Calculated properties

At the r2SCAN+rVV10 level, H-adsorbed Al(100) (θ = 25.1 H/nm², initially adsorbate-free surface) (1.27 nm² supercell) (remark: a rebuilt layer, which a real surface needn't reach; from a provisional projection) shows a ⟨ICOHP⟩ of intact Al–Al back bonds, before modification, surface Al sites taking up 3 added H of -2.05 eV and a mean ICOHP of the intact Al–Al back bonds after modification, for surface Al bonded to 3 added H of -1.42 eV.